Crystal & Case & Functional & Remark & Result \\
\hline
amorphous oxide with a metal composition of In:Ga:Zn = 4:1:1 & In atom (bonded to 6 O at 2.08 to 2.35 Å), undefected host, quenched structure no. 5 & DFT (r2SCAN) & such values missed their lab check, which had only other elements; a learned potential made the glass & quadrupole coupling C_Q of ¹¹⁵In 134 MHz; field-gradient asymmetry η 0.04 \\
a-In-Ga-O (cation ratio In:Ga = 1:2) & In atom (with a share of the trapped electrons; neighbours O at 2.14, 2.23, 2.25 and 2.30 Å; nearest metal Ga at 2.77 Å; 2.23 Å from the defect) at an O vacancy holding one H (charge -1; as H on metal; the missing O was bonded to 3 Ga; nearest metals Ga at 1.6 Å, In at 2.2 Å, Ga at 2.3 Å, Ga at 2.9 Å and Ga at 3.4 Å) & HSE06 on r²SCAN geometries & such values missed their lab check, which had only other elements; a learned potential made the glass; metals trap two of the electrons, and in HSE06 such forms are almost never as stable as charge +1 & quadrupole coupling C_Q of ¹¹⁵In -226 MHz; field-gradient asymmetry η 0.59 \\
a-In-Zn-O (cation ratio In:Zn = 5:1) & In atom (bonded to 5 O; to 4 O without the defect; 3.81 Å from the defect) at an O vacancy (charge +2; the missing O was bonded to 4 In; nearest metals In at 1.8 Å, In at 2.4 Å, In at 2.9 Å, In at 3.0 Å and Zn at 3.2 Å) & DFT (r2SCAN) & such values missed their lab check, which had only other elements; a learned potential made the glass & quadrupole coupling C_Q of ¹¹⁵In 237 MHz; field-gradient asymmetry η 0.73 \\
non-crystalline InGaZnO4 & In atom (bonded to 5 O; 3.25 Å from the defect) at an O vacancy holding one H (charge -1; as H on metal; the missing O was bonded to 1 Ga and 3 Zn; nearest metals Zn at 1.6 Å, Zn at 1.8 Å, Ga at 1.9 Å, Zn at 2.0 Å and In at 3.4 Å) & DFT (r2SCAN) & such values missed their lab check, which had only other elements; a learned potential made the glass; metals trap two of the electrons, and in HSE06 such forms are almost never as stable as charge +1 & quadrupole coupling C_Q of ¹¹⁵In -228 MHz; field-gradient asymmetry η 0.72 \\
a-In-Ga-O (cation ratio In:Ga = 3:1) & In atom (bonded to 6 O; 3.52 Å from the defect) at an O vacancy holding one H (charge +1; as H on metal; the missing O was bonded to 4 In; nearest metals In at 2.2 Å, In at 2.4 Å, In at 2.6 Å, In at 2.7 Å and Ga at 2.9 Å) & LAK on r²SCAN geometries & such values missed their lab check, which had only other elements; a learned potential made the glass & quadrupole coupling C_Q of ¹¹⁵In 169 MHz \\
amorphous oxide with a metal composition of In:Ga:Zn = 10:1:1 & In atom (bonded to 6 O; 3.75 Å from the defect) at an O vacancy holding one H (charge +1; as H on metal; the missing O was bonded to 2 Ga and 1 Zn; nearest metals Ga at 1.8 Å, Zn at 1.9 Å, Ga at 2.8 Å, Ga at 3.2 Å and In at 3.5 Å) & HSE06 on r²SCAN geometries & such values missed their lab check, which had only other elements; a learned potential made the glass; the sign means little, as η is near 1 & quadrupole coupling C_Q of ¹¹⁵In -103 MHz \\
amorphous oxide with a metal composition of In:Ga:Zn = 3:1:1 & In atom (bonded to 5 O and 1 H; to 5 O without the defect; 2.44 Å from the defect) at an O vacancy with one H 2.7 Å away (charge -1; as H on metal; the missing O was bonded to 4 In; the metals nearest to the vacant site are In at 1.9 Å, In at 2.3 Å, In at 2.6 Å, In at 2.7 Å and In at 2.8 Å) & LAK on r²SCAN geometries & such values missed their lab check, which had only other elements; a learned potential made the glass; it may ionize in a larger cell; metals trap two of the electrons, and in HSE06 such forms are almost never as stable as charge +1 & quadrupole coupling C_Q of ¹¹⁵In -181 MHz \\
amorphous oxide with a metal composition of In:Ga:Zn = 3:2:1 & In atom (bonded to 5 O at 2.08 to 2.16 Å), undefected host, quenched structure no. 6 & DFT (r2SCAN) & such values missed their lab check, which had only other elements; a learned potential made the glass & quadrupole coupling C_Q of ¹¹⁵In -126 MHz; field-gradient asymmetry η 0.79 \\
a-In-Zn-O (cation ratio In:Zn = 2:1) & In atom (bonded to 6 O; 2.81 Å from the defect) at an O vacancy holding two H (charge +2; as one H on metal and a hydroxyl; the missing O was bonded to 1 In and 2 Zn; nearest metals Zn at 1.7 Å, In at 2.1 Å, Zn at 2.5 Å, In at 3.4 Å and In at 3.5 Å) & HSE06 on r²SCAN geometries & such values missed their lab check, which had only other elements; a learned potential made the glass & quadrupole coupling C_Q of ¹¹⁵In 178 MHz \\
a-In-Ga-O (cation ratio In:Ga = 2:1) & In atom (bonded to 5 O and 1 H; to 6 O without the defect; 1.84 Å from the defect) at an O vacancy holding one H (charge -1; as H on metal; the missing O was bonded to 2 In and 1 Ga; nearest metals Ga at 1.6 Å, In at 1.9 Å, In at 2.4 Å, In at 3.1 Å and Ga at 3.1 Å) & DFT (r2SCAN) & such values missed their lab check, which had only other elements; a learned potential made the glass; metals trap two of the electrons, and in HSE06 such forms are almost never as stable as charge +1 & quadrupole coupling C_Q of ¹¹⁵In 233 MHz; field-gradient asymmetry η 0.14 \\
non-crystalline In2O3 & In atom (bonded to 5 O; to 6 O without the defect; 2.87 Å from the defect) at an O vacancy holding two H (charge 0; as two H on metals; the missing O was bonded to 4 In; nearest metals In at 2.1 Å, In at 2.2 Å, In at 2.4 Å, In at 2.9 Å and In at 3.9 Å) & LAK on r²SCAN geometries & such values missed their lab check, which had only other elements; a learned potential made the glass; the sign means little, as η is near 1 & quadrupole coupling C_Q of ¹¹⁵In 244 MHz \\
amorphous oxide with a metal composition of In:Ga:Zn = 2:3:1 & In atom (bonded to 5 O; 2.66 Å from the defect) at interstitial H (charge +1; as a hydroxyl; nearest metals Ga at 2.5 Å, In at 2.7 Å, In at 2.9 Å, Zn at 3.1 Å and Ga at 3.1 Å) & HSE06 on r²SCAN geometries & such values missed their lab check, which had only other elements; a learned potential made the glass; the sign means little, as η is near 1 & quadrupole coupling C_Q of ¹¹⁵In -183 MHz \\
a-In-Zn-O (cation ratio In:Zn = 1:5) & In atom (bonded to 5 O; 2.59 Å from the defect) at two interstitial H from a split H2 (charge 0; as one H on metal and a hydroxyl; the metals nearest to either H are Zn at 1.6 Å, Zn at 2.4 Å, Zn at 2.5 Å, In at 2.6 Å and In at 2.7 Å) & HSE06 on r²SCAN geometries & such values missed their lab check, which had only other elements; a learned potential made the glass; includes a lasting rearrangement of the glass & quadrupole coupling C_Q of ¹¹⁵In 270 MHz \\
a-In-Zn-O (cation ratio In:Zn = 1:2) & In atom (bonded to 5 O at 2.08 to 2.18 Å), undefected host, quenched structure no. 6 & HSE06 on r²SCAN geometries & such values missed their lab check, which had only other elements; a learned potential made the glass & quadrupole coupling C_Q of ¹¹⁵In 166 MHz \\